Computed values

With PBEsol, we obtain for the (001) surface of gadolinium orthogallate (C2/m) (film 5.8 angstroms in thickness) a mean nearest-neighbour (NN) spacing of 1.912 angstrom, a vertical distance between the film's topmost and bottommost nuclei of 4.982 angstrom and a separation of the closest pair of atoms of 1.776 angstrom.
With PBE, we obtain for the (001) surface of Fe2Co (Fmmm) (12.1 Å film) a mean nearest-neighbour (NN) spacing of 2.430 angstrom, a vertical distance between the film's topmost and bottommost nuclei of 9.950 angstrom and a separation of the closest pair of atoms of 2.417 angstrom.
Calculations on the (11-20) surface of Cs₂GeCS (P-6m2) (film 5.3 angstroms in thickness) with PBEsol yield a mean nearest-neighbour (NN) spacing of 2.723 angstrom, a vertical distance between the film's topmost and bottommost nuclei of 5.674 angstrom and a separation of the closest pair of atoms of 1.413 angstrom.
Calculations on the (11-20) surface of AlGa₄P₂As₃ (R3m) (film 3.9 angstroms in thickness) with PBEsol yield a mean nearest-neighbour (NN) spacing of 2.339 angstrom, a vertical distance between the film's topmost and bottommost nuclei of 2.586 angstrom and a separation of the closest pair of atoms of 2.285 angstrom.
With PBEsol, we obtain for the (100) surface of WNb (Cmmm) (film 8.0 angstroms in thickness) a mean nearest-neighbour (NN) spacing of 2.669 angstrom, a vertical distance between the film's topmost and bottommost nuclei of 6.305 angstrom and a separation of the closest pair of atoms of 2.611 angstrom.
Calculations on a two-dimensional (2D) nanosheet of MoSTe (R3m) (5 ML) with PBE+D3(BJ) yield a mean nearest-neighbour (NN) spacing of 2.516 angstrom, a vertical distance between the top and bottom atoms of 28.77 angstrom and a mean interlayer spacing ⟨d⟩ of 6.345 angstrom.
Calculations on the (0001) surface of ilmenite CdSnO3 (R-3) (15.0 Å film) with PBEsol yield a mean nearest-neighbour (NN) spacing of 2.087 angstrom, a vertical distance between the film's topmost and bottommost nuclei of 12.95 angstrom and a separation of the closest pair of atoms of 2.042 angstrom.
With LDA, we obtain for the (11-20) surface of GaInSb2 (P3m1) (6.6 Å film) a mean nearest-neighbour (NN) spacing of 2.653 angstrom, a vertical distance between the film's topmost and bottommost nuclei of 5.036 angstrom and a separation of the closest pair of atoms of 2.590 angstrom.
With PBE, we obtain for the (010) surface of TaAlN₂O (Cc) (film 9.2 angstroms in thickness) a mean nearest-neighbour (NN) spacing of 1.812 angstrom, a vertical distance between the film's topmost and bottommost nuclei of 7.660 angstrom and a separation of the closest pair of atoms of 1.733 angstrom.
Calculations on the (010) surface of NaSc2AgO4 (C2/m) (8.0 Å film) with PBEsol yield a mean nearest-neighbour (NN) spacing of 2.056 angstrom, a vertical distance between the film's topmost and bottommost nuclei of 6.536 angstrom and a separation of the closest pair of atoms of 1.936 angstrom.
With PBEsol, we obtain for the (11-20) surface of InAuTe₂ (R3m) (film 4.5 angstroms in thickness) a mean nearest-neighbour (NN) spacing of 2.698 angstrom, a vertical distance between the film's topmost and bottommost nuclei of 3.362 angstrom and a separation of the closest pair of atoms of 2.623 angstrom.
With r²SCAN, we obtain for the (11-20) surface of Hg₂Cd₂SeTe₃ (R3m) (film 11.6 angstroms in thickness) a mean nearest-neighbour (NN) spacing of 2.733 angstrom, a vertical distance between the film's topmost and bottommost nuclei of 9.744 angstrom and a separation of the closest pair of atoms of 2.593 angstrom.